Calculated properties

MgO in Fm-3m, N on O's site, net spin 1 μB at charge 0 and 0 μB at charge -1 by DD-r²SCAN (remark: the carrier changes its orbital on the way; such barriers missed their lab check, and real ones can be far lower) → classical e⁻ capture barrier (CCD curve crossing, q_initial = 0) 2.33 eV, electron capture barrier from Marcus theory (initial charge state 0) 2.30 eV, ΔE_b for h⁺ capture (Marcus), initial charge state -1 0.96 eV
beta-Ga2O3 in C2/m, monoclinic, H in an interstitial position complexed with a Fe-on-Ga substitution, on the Ga site with 6 O neighbours at a mean 2.00 Å, net spin 5 μB at charge +1 and 4 μB at charge 0, in a metastable form at charge +1 by HSE06 (remark: such barriers missed their lab check, and real ones can be far lower) → classical e⁻ capture barrier (CCD curve crossing, q_initial = +1) 0.01 eV, electron capture barrier from Marcus theory (initial charge state +1) 0.01 eV
β-Si3N4 in P63/m, Al on Si's site next to Si on N's site, on the N site with 3 Si neighbours at a mean 1.73 Å, net spin 1 μB at charge +3 and 0 μB at charge +2, in a metastable form at charge +3 by r²SCAN (remark: it has rearranged away from the named sites; one charge is never the lowest (negative U); one charge would lose its carrier to a band; such barriers missed their lab check, and real ones can be far lower) → classical h⁺ capture barrier (CCD curve crossing, q_initial = +2) 0.50 eV
monoclinic HfO2 in P21/c, vacancy of O next to interstitial H, on the O site with 3 Hf neighbours at a mean 2.08 Å, net spin 0 μB at charge +3 and 1 μB at charge +2 by DD-r²SCAN (remark: one charge is never the lowest (negative U); the pair isn't bound at some charges; the host also self-traps holes; such barriers missed their lab check, and real ones can be far lower) → classical h⁺ capture barrier (CCD curve crossing, q_initial = +2) 1.61 eV, ΔE_b for h⁺ capture (Marcus), initial charge state +2 1.34 eV
bixbyite In2O3 in Ia-3, N on O's site next to interstitial H, net spin 1 μB at charge +1 and 0 μB at charge 0, in a metastable form at charge 0 by DD-r²SCAN (remark: one charge is never the lowest (negative U); the host also self-traps holes; such barriers missed their lab check, and real ones can be far lower) → classical h⁺ capture barrier (CCD curve crossing, q_initial = 0) 0.50 eV, ΔE_b for h⁺ capture (Marcus), initial charge state 0 0.22 eV
w-AlN, Re-on-Al substitution, net spin 4 μB at charge 0 and 5 μB at charge -1, in a metastable form at charge 0 by r²SCAN (remark: such barriers missed their lab check, and real ones can be far lower) → classical e⁻ capture barrier (CCD curve crossing, q_initial = 0) 0.10 eV, electron capture barrier from Marcus theory (initial charge state 0) 0.07 eV, ΔE_b for h⁺ capture (Marcus), initial charge state -1 1.84 eV
alpha-GaN, P-on-N substitution complexed with a Ca-on-Ga substitution, net spin 0 μB at charge +1 and 1 μB at charge 0, in a metastable form at charge +1 by HISS (remark: it has rearranged away from the named sites; a lower electronic state was found; one vibration describes it poorly; such barriers missed their lab check, and real ones can be far lower) → classical e⁻ capture barrier (CCD curve crossing, q_initial = +1) 0.00 eV, classical h⁺ capture barrier (CCD curve crossing, q_initial = 0) 0.45 eV
alpha-Al2O3 in R-3c, As on O's site, net spin 1 μB at charge +4 and 0 μB at charge +3 by DD-r²SCAN (remark: it has rearranged away from the named sites; an unsure charge correction; such barriers missed their lab check, and real ones can be far lower) → classical h⁺ capture barrier (CCD curve crossing, q_initial = +3) 1.49 eV, ΔE_b for h⁺ capture (Marcus), initial charge state +3 0.85 eV
wurtzite ZnO in P63mc, Sn on Zn's site next to interstitial H, net spin 1 μB at charge +2 and 0 μB at charge +1 by r²SCAN (remark: one charge is never the lowest (negative U); the pair isn't bound at some charges; from an extrapolated curve; such barriers missed their lab check, and real ones can be far lower) → classical e⁻ capture barrier (CCD curve crossing, q_initial = +2) 0.08 eV, electron capture barrier from Marcus theory (initial charge state +2) 0.10 eV, ΔE_b for h⁺ capture (Marcus), initial charge state +1 0.14 eV
cubic GaAs, Ga vacancy complexed with As on the Ga site, net spin 1 μB at charge 0 and 0 μB at charge -1 by DD-r²SCAN (remark: from an extrapolated curve; such barriers missed their lab check, and real ones can be far lower) → classical e⁻ capture barrier (CCD curve crossing, q_initial = 0) 0.44 eV, electron capture barrier from Marcus theory (initial charge state 0) 1.04 eV, classical h⁺ capture barrier (CCD curve crossing, q_initial = -1) 0.15 eV, ΔE_b for h⁺ capture (Marcus), initial charge state -1 0.05 eV
A-type La2O3, Ge-on-La substitution, net spin 1 μB at charge 0 and 0 μB at charge -1, in a metastable form at charge 0 by DD-r²SCAN (remark: one charge is never the lowest (negative U); the host also self-traps holes; such barriers missed their lab check, and real ones can be far lower) → classical h⁺ capture barrier (CCD curve crossing, q_initial = -1) 0.71 eV, ΔE_b for h⁺ capture (Marcus), initial charge state -1 0.48 eV
diamond cubic Si in Fd-3m, C on Si's site next to N on Si's site, net spin 1 μB at charge 0 and 0 μB at charge -1 by r²SCAN (remark: from an extrapolated curve; such barriers missed their lab check, and real ones can be far lower) → classical h⁺ capture barrier (CCD curve crossing, q_initial = -1) 0.29 eV